1. Hf2CoNi3Si4 (space group C222, orthorhombic): SevenNet-0 (machine-learned potential) lowest optical phonon at the zone centre (negative if imaginary) 35.11 cm⁻¹
2. IrAg (space group Cmmm, orthorhombic): SevenNet-l3i5 (machine-learned potential) lowest optical phonon at the zone centre (negative if imaginary) -31.01 cm⁻¹